Q: What does PET-OMAD-S (machine-learned potential) give for ScPtSn (P-62m)?
A: The ΔE_f is -1.04 eV per atom.